Calculated properties

tetragonal ScCu$_{5}$Ga$_{2}$ (P4/mmm) / r2SCAN meta-GGA / interband ε2 (3 eV): 13 / interband ε2 (5 eV): 6.2
cubic Ca$_{6}$Sn$_{2}$NSe (Fm-3m) / r2SCAN+rVV10 / interband ε2 (0.5 eV): 10 / interband ε2 (0.75 eV): 4.4 / interband ε2 (1 eV): 2.6 / interband ε2 (1.25 eV): 1.3 / interband ε2 (1.5 eV): 0.62 / interband ε2 (2 eV): 4.6
orthorhombic ScMgInSn (Pmmm) / r2SCAN meta-GGA / interband ε2 (3 eV): 13 / interband ε2 (5 eV): 7.9
WNi2Pt6 (C2/m) / r2SCAN meta-GGA / interband ε2 (3 eV): 17 / interband ε2 (5 eV): 7.1
Pd3Cu2Ga (Cmmm) / r2SCAN meta-GGA / interband ε2 (0.5 eV): 49 / interband ε2 (0.75 eV): 24 / interband ε2 (1 eV): 22 / interband ε2 (1.25 eV): 23 / interband ε2 (1.5 eV): 21 / interband ε2 (2 eV): 17
tetragonal Ba$_{2}$GdO$_{4}$ (I4/mmm) / r2SCAN meta-GGA / interband ε2 (0.5 eV): 0.76 / interband ε2 (0.75 eV): 2.7 / interband ε2 (1 eV): 3.9 / interband ε2 (1.25 eV): 1.9 / interband ε2 (1.5 eV): 5.0 / interband ε2 (2 eV): 0.58
AuZn2Sn4 (R-3m) / r2SCAN meta-GGA / interband ε2 (3 eV): 12 / interband ε2 (5 eV): 3.4
tetragonal Zr$_{5}$AuZn$_{4}$ (P4/mmm) / r2SCAN meta-GGA / interband ε2 (0.5 eV): 60 / interband ε2 (0.75 eV): 50 / interband ε2 (1 eV): 39 / interband ε2 (1.25 eV): 27 / interband ε2 (1.5 eV): 23 / interband ε2 (2 eV): 23
tetragonal Rh$_{5}$PdGa$_{4}$ (P4/mmm) / r2SCAN meta-GGA / interband ε2 (3 eV): 12 / interband ε2 (5 eV): 5.3
monoclinic CaY$_{2}$ScS$_{4}$ (P2/m) / r2SCAN meta-GGA / interband ε2 (3 eV): 0.67 / interband ε2 (5 eV): 4.2
tetragonal BaPdZnGe$_{2}$ (I-4m2) / r2SCAN meta-GGA / interband ε2 (0.5 eV): 43 / interband ε2 (0.75 eV): 21 / interband ε2 (1 eV): 13 / interband ε2 (1.25 eV): 8.4 / interband ε2 (1.5 eV): 8.0 / interband ε2 (2 eV): 17
ZrPdGa2 (Pnma) / r2SCAN meta-GGA / interband ε2 (3 eV): 18 / interband ε2 (5 eV): 11